| compound | system | theory | remark | distance between the attacked Si and the leaving C [Å] | Si···O separation of the attacked centre and the guest molecule's O [Å] | O–H distance (O from the molecule, H the transferred atom) [Å] | interatomic distance between the departing C and the migrating H [Å] |
|---|---|---|---|---|---|---|---|
| amorphous Si36N22C28H54 (SiCN:H, [H] = 39 at.%) | reaction Si-CH3 + H2O → Si-OH + CH4 of one molecule with one Si-CH3 bond, molecule alongside but not yet reacted, at one 1.86 Å bond between the attacked Si (bonded to 3 N, 1 C) and the leaving C (bonded to 3 H, 1 Si, at 109°, 112° and 113° to the bond), selected for its low transition state | r²SCAN+rVV10 | the glass is a bond-switching model | 1.87 | 4.82 | 0.97 | 2.94 |